Computed values

| crystal | system | method | remark | EB(Hf 4f7/2) (adsorbate-free surface E_vac = 0, calibrated to one experimental line) [eV] |
|---|---|---|---|---|
| amorphous HfO2 with 6.7 OH per nm² | surface Hf atom (bonded to 6 O, and to O of the adsorbate; 3.0 Å below the adsorbate-free surface's top heavy atom) beside the adsorbed product of the step O-H* + MoO2Cl2 → O-MoO2Cl* + HCl, coverage 0.84 per nm² | PBEsol ΔSCF on r2SCAN+rVV10 geometries | its lab check passed, but had no case like this; one small patch, and a learned potential made the glass; its calibration, in a metal, may not carry over; the product may have lower forms; less sure for a transition metal in a compound | 20.64 |